Calculated properties

Al3BP4 (P-4m2), on the lattice of Ga3BP4 / hybrid DFT (HSE06) / calculated band gap 1.68 eV
silicon(IV) selenide (No. 122) / DFT (r2SCAN) / bulk modulus 25 GPa
KLaAg2I6 (R3) / DFT (PBEsol) / polycrystalline shear modulus in the Voigt-Reuss-Hill approximation 4.71 GPa / Young's modulus (Voigt–Reuss–Hill average) 13.24 GPa / elastic constant C11 30.22 GPa / elastic constant C12 22.58 GPa / elastic constant C13 18.61 GPa
TiSnSe4 (No. 12), +2.4% equibiaxial strain in (100) / rVV10 / unit-cell parameter a 13.42 Å / unit-cell edge length b 3.823 Å / unit cell dimension c 6.939 Å / density 5.253 g/cm3 / ⟨dNN⟩ 2.654 Å / shortest bond length from Sn to its first coordination sphere 2.784 Å
Co4Ti3Fe (Im-3m), on the lattice of Co4Mn3Fe / DFT (r2SCAN) / magnetic moment 0.91 μB/atom
CaMg5Sb4 (No. 164), fixed CaMg5As4 cell / rSCAN / calculated band gap 0.60 eV
ScPtNiSn (No. 216) / hybrid DFT (HSE06) / density of states within about 0.2 eV of the Fermi energy 0.394 states/eV per atom / average Fermi velocity 6.366 10⁵ m/s / polycrystalline shear modulus in the Voigt-Reuss-Hill approximation 35.08 GPa / Young's modulus (Voigt–Reuss–Hill average) 97.65 GPa / elastic constant C11 170.8 GPa / elastic constant C12 140.0 GPa
C3A (No. 139), under 6 GPa pressure / GW (G₀W₀@r²SCAN) / calculated band gap 4.91 eV